detailed balance with unit sticking on r2SCAN+rVV10//rev-vdW-DF2 gives AlH2Cp adsorbed on Al-terminated γ-TiAl(110) (remark: the same calculation in rev-vdW-DF2 missed its lab check on binding energies; a bond is so stretched that an adsorbate may be little more than its pieces; some starts fell apart, so it may be short-lived; the slab's lower magnetic state isn't used) a log10 of the desorption rate constant in s⁻¹ at 200 °C of -7.8, a log10 of the desorption rate constant in s⁻¹ at 300 °C of -3.4 and a log10 of the desorption rate constant in s⁻¹ at 400 °C of -0.3. detailed balance with unit sticking on optB88-vdW//rev-vdW-DF2 predicts that SiBr3CH3 adsorbed on Si-terminated C49-TiSi2(021) (axes a < c < b) (remark: the same calculation in rev-vdW-DF2 missed its lab check on binding energies) has a log10 of the desorption rate constant in s⁻¹ at 200 °C of 11.5, a log10 of the desorption rate constant in s⁻¹ at 300 °C of 12.3 and a log10 of the desorption rate constant in s⁻¹ at 400 °C of 12.9. detailed balance with unit sticking on rev-vdW-DF2 gives the Mo2N(001) slab (β phase, Mo/N termination) with C2H4 adsorbed (remark: this method missed its lab check on binding energies) a log10 of the desorption rate constant in s⁻¹ at 200 °C of 0.1, a log10 of the desorption rate constant in s⁻¹ at 300 °C of 3.0 and a log10 of the desorption rate constant in s⁻¹ at 400 °C of 5.0. detailed balance with unit sticking on r2SCAN+rVV10//rev-vdW-DF2 gives CH2CCHCCH/PtSi(011), Si-terminated, axes b < a < c (remark: the same calculation in rev-vdW-DF2 missed its lab check on binding energies) a log10 of the desorption rate constant in s⁻¹ at 200 °C of -20.6, a log10 of the desorption rate constant in s⁻¹ at 300 °C of -13.8 and a log10 of the desorption rate constant in s⁻¹ at 400 °C of -9.0. detailed balance with unit sticking on optB88-vdW//rev-vdW-DF2 gives SiHCl3 adsorbed on Si-terminated NiSi2(111) (remark: the same calculation in rev-vdW-DF2 missed its lab check on binding energies) a log10 of the desorption rate constant in s⁻¹ at 200 °C of 11.2, a log10 of the desorption rate constant in s⁻¹ at 300 °C of 11.9 and a log10 of the desorption rate constant in s⁻¹ at 400 °C of 12.4. detailed balance with unit sticking on r2SCAN+rVV10//rev-vdW-DF2 predicts that Ru(C2H5)Cp(CO)2 adsorbed on Ru(10-15) (remark: the same calculation in rev-vdW-DF2 missed its lab check on binding energies) has a log10 of the desorption rate constant in s⁻¹ at 200 °C of -23.8, a log10 of the desorption rate constant in s⁻¹ at 300 °C of -16.2 and a log10 of the desorption rate constant in s⁻¹ at 400 °C of -11.0. detailed balance with unit sticking on optB88-vdW//rev-vdW-DF2 gives CO_ads on molybdenum (111) (remark: the same calculation in rev-vdW-DF2 missed its lab check on binding energies) a log10 of the desorption rate constant in s⁻¹ at 200 °C of -3.8, a log10 of the desorption rate constant in s⁻¹ at 300 °C of -0.3 and a log10 of the desorption rate constant in s⁻¹ at 400 °C of 2.1. detailed balance with unit sticking on optB88-vdW//rev-vdW-DF2 predicts that CH3NCH2/Al3Ti(110) (Al-terminated) (remark: the same calculation in rev-vdW-DF2 missed its lab check on binding energies) has a log10 of the desorption rate constant in s⁻¹ at 200 °C of 3.5, a log10 of the desorption rate constant in s⁻¹ at 300 °C of 6.0 and a log10 of the desorption rate constant in s⁻¹ at 400 °C of 7.8. detailed balance with unit sticking on rev-vdW-DF2 gives CF2O adsorbed on Co(0001) (remark: this method missed its lab check on binding energies) a log10 of the desorption rate constant in s⁻¹ at 200 °C of 11.8, a log10 of the desorption rate constant in s⁻¹ at 300 °C of 12.7 and a log10 of the desorption rate constant in s⁻¹ at 400 °C of 13.2. detailed balance with unit sticking on optB88-vdW//rev-vdW-DF2 gives HF* on tetragonal MoSi2(110) (Mo/Si termination) (remark: the same calculation in rev-vdW-DF2 missed its lab check on binding energies) a log10 of the desorption rate constant in s⁻¹ at 200 °C of 10.9, a log10 of the desorption rate constant in s⁻¹ at 300 °C of 11.5 and a log10 of the desorption rate constant in s⁻¹ at 400 °C of 11.8. detailed balance with unit sticking on r2SCAN+rVV10//rev-vdW-DF2 predicts that Hdmap adsorbed on Ni(111) (Hdmap: 1-dimethylamino-2-propanol) (remark: the same calculation in rev-vdW-DF2 missed its lab check on binding energies) has a log10 of the desorption rate constant in s⁻¹ at 200 °C of 4.1, a log10 of the desorption rate constant in s⁻¹ at 300 °C of 6.5 and a log10 of the desorption rate constant in s⁻¹ at 400 °C of 8.1. detailed balance with unit sticking on rev-vdW-DF2 predicts that Al(N(CH3)2)Br2 adsorbed on Al-terminated Al3Ta(110) (remark: this method missed its lab check on binding energies) has a log10 of the desorption rate constant in s⁻¹ at 200 °C of -10.8, a log10 of the desorption rate constant in s⁻¹ at 300 °C of -5.7 and a log10 of the desorption rate constant in s⁻¹ at 400 °C of -2.2. detailed balance with unit sticking on RPBE//rev-vdW-DF2 gives HF on Ni/Si-terminated NiSi(111) (remark: the same calculation in rev-vdW-DF2 missed its lab check on binding energies) a log10 of the desorption rate constant in s⁻¹ at 200 °C of 13.5, a log10 of the desorption rate constant in s⁻¹ at 300 °C of 13.5 and a log10 of the desorption rate constant in s⁻¹ at 400 °C of 13.5. detailed balance with unit sticking on rev-vdW-DF2 gives HF_ads on tungsten (110) (remark: this method missed its lab check on binding energies) a log10 of the desorption rate constant in s⁻¹ at 200 °C of 11.0, a log10 of the desorption rate constant in s⁻¹ at 300 °C of 11.5 and a log10 of the desorption rate constant in s⁻¹ at 400 °C of 11.8. detailed balance with unit sticking on r2SCAN+rVV10//rev-vdW-DF2 predicts that Ir(acac)3 adsorbed on Si-terminated IrSi(011) (axes b < a < c) (acac: acetylacetonate) (remark: the same calculation in rev-vdW-DF2 missed its lab check on binding energies) has a log10 of the desorption rate constant in s⁻¹ at 200 °C of -5.3, a log10 of the desorption rate constant in s⁻¹ at 300 °C of -0.7 and a log10 of the desorption rate constant in s⁻¹ at 400 °C of 2.6. detailed balance with unit sticking on r2SCAN+rVV10//rev-vdW-DF2 predicts that Al(dmap)(CH3)2 adsorbed on Al/Ni-terminated NiAl(110) (dmap: 1-dimethylamino-2-propoxide) (remark: the same calculation in rev-vdW-DF2 missed its lab check on binding energies) has a log10 of the desorption rate constant in s⁻¹ at 200 °C of 2.7, a log10 of the desorption rate constant in s⁻¹ at 300 °C of 5.4 and a log10 of the desorption rate constant in s⁻¹ at 400 °C of 7.3. detailed balance with unit sticking on RPBE//rev-vdW-DF2 predicts that SiI2 on Si/Ti-terminated Ti5Si3(0001) (remark: the same calculation in rev-vdW-DF2 missed its lab check on binding energies; the program warned about an electronic state; some starts fell apart, so it may be short-lived) has a log10 of the desorption rate constant in s⁻¹ at 200 °C of -11.4, a log10 of the desorption rate constant in s⁻¹ at 300 °C of -6.4 and a log10 of the desorption rate constant in s⁻¹ at 400 °C of -2.9. detailed balance with unit sticking on optB88-vdW//rev-vdW-DF2 predicts that RhH(PF3)4 adsorbed on Rh(111) (remark: the same calculation in rev-vdW-DF2 missed its lab check on binding energies; an adsorbed state has a lower form, perhaps behind a barrier) has a log10 of the desorption rate constant in s⁻¹ at 200 °C of 6.0, a log10 of the desorption rate constant in s⁻¹ at 300 °C of 8.3 and a log10 of the desorption rate constant in s⁻¹ at 400 °C of 9.9. detailed balance with unit sticking on r2SCAN+rVV10//rev-vdW-DF2 predicts that AlCl on Al/Ir-terminated IrAl(110) (remark: the same calculation in rev-vdW-DF2 missed its lab check on binding energies) has a log10 of the desorption rate constant in s⁻¹ at 200 °C of -25.1, a log10 of the desorption rate constant in s⁻¹ at 300 °C of -17.9 and a log10 of the desorption rate constant in s⁻¹ at 400 °C of -13.0. detailed balance with unit sticking on RPBE//rev-vdW-DF2 gives C2H4 on Al/Co-terminated CoAl(110) (remark: the same calculation in rev-vdW-DF2 missed its lab check on binding energies) a log10 of the desorption rate constant in s⁻¹ at 200 °C of 10.8, a log10 of the desorption rate constant in s⁻¹ at 300 °C of 11.9 and a log10 of the desorption rate constant in s⁻¹ at 400 °C of 12.6. detailed balance with unit sticking on rev-vdW-DF2 gives CH2CNH/CoSi2(111) (Si-terminated) (remark: this method missed its lab check on binding energies) a log10 of the desorption rate constant in s⁻¹ at 200 °C of -4.0, a log10 of the desorption rate constant in s⁻¹ at 300 °C of -0.1 and a log10 of the desorption rate constant in s⁻¹ at 400 °C of 2.6. detailed balance with unit sticking on r2SCAN+rVV10//rev-vdW-DF2 predicts that CH2CNH_ads on copper (111) (remark: the same calculation in rev-vdW-DF2 missed its lab check on binding energies) has a log10 of the desorption rate constant in s⁻¹ at 200 °C of 5.9, a log10 of the desorption rate constant in s⁻¹ at 300 °C of 8.0 and a log10 of the desorption rate constant in s⁻¹ at 400 °C of 9.4. detailed balance with unit sticking on optB88-vdW//rev-vdW-DF2 predicts that Co(acac)3 adsorbed on Co/Si-terminated CoSi(100) (acac: acetylacetonate) (remark: the same calculation in rev-vdW-DF2 missed its lab check on binding energies) has a log10 of the desorption rate constant in s⁻¹ at 200 °C of -3.4, a log10 of the desorption rate constant in s⁻¹ at 300 °C of 0.9 and a log10 of the desorption rate constant in s⁻¹ at 400 °C of 3.9. detailed balance with unit sticking on r2SCAN+rVV10//rev-vdW-DF2 gives Ti(C6H6)2 on N/Ti-terminated TiN(100) (remark: the same calculation in rev-vdW-DF2 missed its lab check on binding energies) a log10 of the desorption rate constant in s⁻¹ at 200 °C of 5.2, a log10 of the desorption rate constant in s⁻¹ at 300 °C of 7.2 and a log10 of the desorption rate constant in s⁻¹ at 400 °C of 8.5. detailed balance with unit sticking on optB88-vdW//rev-vdW-DF2 gives CH3I(ads) on nitrogen-terminated ε-TaN(10-11) (remark: the same calculation in rev-vdW-DF2 missed its lab check on binding energies) a log10 of the desorption rate constant in s⁻¹ at 200 °C of -0.5, a log10 of the desorption rate constant in s⁻¹ at 300 °C of 2.2 and a log10 of the desorption rate constant in s⁻¹ at 400 °C of 4.0. detailed balance with unit sticking on rev-vdW-DF2 gives H2 adsorbate on the aluminum-terminated (001) face of θ-CuAl2 (remark: this method missed its lab check on binding energies) a log10 of the desorption rate constant in s⁻¹ at 200 °C of 11.3, a log10 of the desorption rate constant in s⁻¹ at 300 °C of 11.2 and a log10 of the desorption rate constant in s⁻¹ at 400 °C of 11.2. detailed balance with unit sticking on optB88-vdW//rev-vdW-DF2 predicts that HCl on Al/Sc-terminated Al3Sc(111) (remark: the same calculation in rev-vdW-DF2 missed its lab check on binding energies; some starts fell apart, so it may be short-lived) has a log10 of the desorption rate constant in s⁻¹ at 200 °C of 9.8, a log10 of the desorption rate constant in s⁻¹ at 300 °C of 10.4 and a log10 of the desorption rate constant in s⁻¹ at 400 °C of 10.8. detailed balance with unit sticking on r2SCAN+rVV10//rev-vdW-DF2 predicts that H2 on CsCl-type RuSi(110) terminated by both Ru and Si (remark: the same calculation in rev-vdW-DF2 missed its lab check on binding energies) has a log10 of the desorption rate constant in s⁻¹ at 200 °C of 10.1, a log10 of the desorption rate constant in s⁻¹ at 300 °C of 10.9 and a log10 of the desorption rate constant in s⁻¹ at 400 °C of 11.4. detailed balance with unit sticking on optB88-vdW//rev-vdW-DF2 predicts that CH3/RuAl(100) (Al-terminated) (remark: the same calculation in rev-vdW-DF2 missed its lab check on binding energies) has a log10 of the desorption rate constant in s⁻¹ at 200 °C of -8.7, a log10 of the desorption rate constant in s⁻¹ at 300 °C of -4.5 and a log10 of the desorption rate constant in s⁻¹ at 400 °C of -1.6. detailed balance with unit sticking on r2SCAN+rVV10//rev-vdW-DF2 gives CH3C(O)CHCCH2/ScSi(010) (Sc/Si-terminated, axis convention c < a < b) (remark: the same calculation in rev-vdW-DF2 missed its lab check on binding energies; the program warned about an electronic state) a log10 of the desorption rate constant in s⁻¹ at 200 °C of -22.3, a log10 of the desorption rate constant in s⁻¹ at 300 °C of -15.1 and a log10 of the desorption rate constant in s⁻¹ at 400 °C of -10.0. detailed balance with unit sticking on rev-vdW-DF2 gives SiH3F* on the Si-terminated RhSi(011) surface (MnP structure type, axes b < a < c) (remark: this method missed its lab check on binding energies; some starts fell apart, so it may be short-lived) a log10 of the desorption rate constant in s⁻¹ at 200 °C of 9.6, a log10 of the desorption rate constant in s⁻¹ at 300 °C of 10.8 and a log10 of the desorption rate constant in s⁻¹ at 400 °C of 11.6. detailed balance with unit sticking on rev-vdW-DF2 gives NHNH adsorbed on Ir(111) (remark: this method missed its lab check on binding energies) a log10 of the desorption rate constant in s⁻¹ at 200 °C of -4.8, a log10 of the desorption rate constant in s⁻¹ at 300 °C of -1.0 and a log10 of the desorption rate constant in s⁻¹ at 400 °C of 1.7.